Calculated properties

* monoclinic ZrO2 (space group P21/c), Cl_O–N_O, charge +3, spin 1/2, on the O site with 3 Zr at a mean 2.09 Å and the O site with 3 Zr at a mean 2.09 Å, about C1 symmetry, nucleus: Zr with 6 O at 2.07 to 2.34 Å and 1 N at 2.26 Å, 2.26 Å from the atom with the most spin: HSE06 (remark: the isotropic part is numerically unsure by about 3 MHz; the isotropic part lacks core polarization) ⁹¹Zr isotropic hyperfine coupling constant 6.56 MHz
* alpha-quartz SiO2 (space group P3221), N on O's site next to Zr on Si's site, charge +2, spin 1/2, about C1 symmetry, nucleus: Zr with 6 O at 1.87 to 2.89 Å and 1 N at 2.17 Å, part of the defect, 2.17 Å from the atom with the most spin: DD-PBE0 on HSE06 geometries (remark: the isotropic part is numerically unsure by about 3 MHz; the isotropic part lacks core polarization) ⁹¹Zr isotropic hyperfine coupling constant 18.8 MHz
* ZrHfO4 (space group Pc), point defect Cr_Hf, polar orthorhombic phase, Hf and Zr in alternate (001) planes, charge -1, spin 3/2, about C1 symmetry, nucleus: Zr with 7 O at 2.04 to 2.27 Å, 3.36 Å from the atom with the most spin: DD-PBE0 on HSE06 geometries (remark: hardly checked against measurements for such a metal; the isotropic part is numerically unsure by about 3 MHz; the isotropic part lacks core polarization) ⁹¹Zr isotropic hyperfine coupling constant -2.56 MHz
* monoclinic HfO2 (space group P21/c), Ti on Hf's site next to Zr on Hf's site, charge -2, spin 1, about C1 symmetry, nucleus: Zr with 7 O at 1.96 to 2.31 Å, part of the defect, 3.91 Å from the atom with the most spin: DD-PBE0 on HSE06 geometries (remark: hardly checked against measurements for such a metal; the isotropic part is numerically unsure by about 3 MHz; the isotropic part lacks core polarization) ⁹¹Zr isotropic hyperfine coupling constant 1.78 MHz